DFT results

Crystal  Space group  Theory  450 nm reflectance [%]  550 nm reflectance [%]  633 nm reflectance [%]  650 nm reflectance [%]
ScAu3Al7  R-3c, no. 167  r2SCAN meta-GGA  58  56  56  57
YNi3Ga4  P4/mmm, no. 123  r2SCAN meta-GGA  50  57  59  59
Mg6RhSn2  P-62m  r2SCAN meta-GGA  60  61  65  64
YMnCoB2  I-4m2, no. 119  r2SCAN meta-GGA  42  45  49  49
Sc3Rh5Si2  P4/mbm, no. 127  r2SCAN meta-GGA  42  42  52  54
Ti2TaCu  P4/mmm, no. 123  r2SCAN meta-GGA  52  54  64  65
HfTa4Mo5  P4/mmm, no. 123  r2SCAN meta-GGA  47  50  53  55
Ti2IrPdCu2In2  P-4m2, no. 115  r2SCAN meta-GGA  43  47  52  53
Mg2Ni5ZnB2  P4/mbm, no. 127  r2SCAN meta-GGA  48  58  59  59
YMg2Al2  I4/mmm, no. 139  r2SCAN meta-GGA  54  55  63  64
Tb2Ni2In  Cmmm, no. 65  r2SCAN meta-GGA  50  52  57  58
PdCr2Se4  Fd-3m, no. 227  r2SCAN meta-GGA  34  35  31  30
Y4Mg7Si6  C2/m  r2SCAN meta-GGA  49  48  49  50
CaLaIrGa  Amm2, no. 38  r2SCAN meta-GGA  50  53  53  53
YMgAl3  Cmcm  r2SCAN meta-GGA  66  63  58  58
CuPt4S8  R-3m, no. 166  r2SCAN meta-GGA  43  40  40  40
Ca2NiSn8  P4/mmm, no. 123  r2SCAN meta-GGA  70  76  77  78
SrCaPtZn  Amm2, no. 38  r2SCAN meta-GGA  47  51  49  48
Hf2Rh3Al  P-3m1  r2SCAN meta-GGA  39  40  45  45
SrCa5Pd6  Immm, no. 71  r2SCAN meta-GGA  48  65  72  73
Sr3CuAu  C2/m, no. 12  r2SCAN meta-GGA  55  63  66  67
Pd3Te8  R-3, no. 148  r2SCAN+rVV10  58  60  60  61
BaMg2Zn9  R-3m  r2SCAN meta-GGA  77  74  71  70
NbNi5Zn2  I4/mmm, no. 139  r2SCAN meta-GGA  65  64  67  66